formula, symmetry, case, functional, remark, result
MoCr₂, Fd3̄m, "neutral V_Mo defect, 24-atom cell, Mo-rich", vdW-DF2, doubtful: it includes the strain energy of another functional's geometry, formation energy 2.1 eV
MgAgLa₄HgSn, Pmmm, -, r²SCAN+D3(BJ), -, ΔH_f -0.4 eV/atom
Ni₂AuSe₃, P3̄m1, "Pt_Ni defect (6-fold site), 1 in 12", r²SCAN, -, cell parameter a 7.077 angstrom; c 5.026 angstrom; average distance from the dopant site to its 6 nearest neighbors 2.529 angstrom; relative change in volume per atom 1.370 %
WIrCo₂, -, "film, in (010) orientation,, about 9 Å thick ({10-10} on the underlying hexagonal axes), with Ru for the outermost Ir", PBEsol+DMFT, -, computed VBM–CBM gap 0.0 eV
B2 rhodium aluminide, -, "Ru_Al defect, 6.25% Ru", GGA-PBEsol, -, N(E) within ~0.4 eV of E_F 0.458 states/eV per atom; spin polarisation in the vicinity of the Fermi level -11.84 %
Y₂Pd₃AgAl₄, C222, "Au_Pd defect (4-fold site), 1 in 9", HSE, -, N(E) within ~0.4 eV of E_F 0.494 states/eV per atom
SrMgZn₃O₅, Cm, -, MACE-MPA-0 (machine-learned potential), -, Γ-point frequency of the computational cell's topmost phonon branch 532.6 cm^-1
RbAgO₂, C2/c, "(100) facet, 13.1 Å film", HSE, -, surface formation energy 0.4 J m⁻²
TiSnSSe₃, -, "neutral V_Se defect (site 5 of 6) in a sheet, 36-atom cell, from the pure elements", r²SCAN+rVV10, doubtful: it includes the strain energy of another functional's geometry, formation energy 0.6 eV
TaPt, -, "film, in (110) orientation,, about 9 Å thick ({11-22} on the underlying hexagonal axes)", r²SCAN, -, work function 4.5 eV
Ti₂In, P6₃/mmc, "neutral Oᵢ defect, 36-atom cell, from the pure elements", r²SCAN, "doubtful: the cell, or its vacuum, may be too small for this result", formation energy -4.5 eV
Pd₂Cu₃Ga₈, Cmmm, "Zn_Ga defect (next to 4 Cu, 4 Ga and 2 Pd), 1 in 16", r²SCAN, -, relative change in volume per atom -0.415 %
Fe6GaGe, P-6m2, "neutral Fe vacancy (site 1 of 2), 24-atom cell, from the pure elements", r²SCAN, doubtful: it includes the strain energy of another functional's geometry, formation energy 1.0 eV
Zr₂Ti₄MoN₇, P1̄, "neutral V_N defect (next to 1 Mo, 4 Ti and 1 Zr), 42-atom cell", HSE, "doubtful: the cells may differ in a second way, such as a distortion that only some of them made, so their differences needn't come from the stated change", N(E) within ~0.4 eV of E_F 0.293 states/eV per atom
Cd2OS, I-42d, "(110) surface, 3.9 Å film", vdW-DF3-opt1, -, EA 4.5 eV
Cd₅HgSeTe₅, P3m1, "neutral Teᵢ defect, 36-atom cell", r²SCAN, -, max. displacement of host atoms 1.753 angstrom
Ti₃Sb, I4/mcm, "(101) facet, 7.0 Å film", HSE, -, N(E) within ~0.2 eV of E_F 0.651 states/eV per atom
ScCoGe, P6̄2m, "(101̄0) facet, 11.0 Å film", HSE12s, doubtful: it includes the strain energy of another functional's geometry, surface formation energy 2.2 J m⁻²
YScIn₂N₄, I4/mmm, "neutral Fᵢ defect, 32-atom cell", HSE, -, computed widest DOS gap near the Fermi level E_F 0.794 eV; computed HOMO-LUMO gap 0.000 eV
Nb₂WVS₈, Pmm2, -, r²SCAN, "doubtful: a missing or small moment may come from starting with too little spin, or none", N(E) within ~0.4 eV of E_F 0.560 states/eV per atom
CaZn₂Bi₂, P3̄m1, "(101̄1) facet, 3.5 Å film", GGA-PBEsol, -, EA 3.7 eV
KAg₂VO₄, I4̄2m, "(100) facet, 14.5 Å film", HISS, -, computed VBM–CBM gap 3.4 eV
TiCo₃, P6₃/mmc, "(0001) facet, 10.3 Å film", GGA-PBEsol, -, N(E) within ~0.2 eV of E_F 1.223 states/eV per atom; spin polarisation in the vicinity of the Fermi level -50.36 %; largest on-site spin moment 1.312 μ_B
VIr₃In₂, P4/mmm, -, SevenNet-0 (machine-learned potential), without LO-TO splitting, ω_max(Γ) 270 cm^-1
Rb2HfCl6, -, "(10-11) film, about 12 Å thick ({111} on the underlying cubic axes)", mTASK, -, EA 1.6 eV
HfTa₂Se₆, C2/m, "two-dimensional (2D) nanosheet, 2 layers", rVV10, -, cleavage energy E_cl 0.5 J m⁻²
Sc2FePd, P4/mmm, -, r²SCAN, -, volume 16 Å3/atom
Hf₃Cr₃AsP₂, P6̄2m, -, vdW-DF, -, N(E) within ~0.4 eV of E_F 0.712 states/eV per atom
Ti₂SiAs₃, P4̄m2, "neutral As_Si defect, 48-atom cell, from the pure elements", OFR2, doubtful: it includes the strain energy of another functional's geometry, formation energy 0.3 eV
Al2Co2Ni2CuAg, Cmmm, -, PBEsol+DMFT, -, max. long-lived d moment (PM state) 0.599 μ_B; max. instantaneous d moment 1.471 μ_B; quasiparticle mass enhancement 1.915
Na₆Ag₆Mn₆Te₁₁S, P31m, -, LDA+U, not the ground state, largest on-site spin moment 4.512 μ_B
CuO₂Br, -, "film, in (112̄0) orientation,, about 9 Å thick (on the ordered crystal's own axes), with Ag for the outermost Cu", HSE, -, N(E) within ~0.2 eV of E_F 0.384 states/eV per atom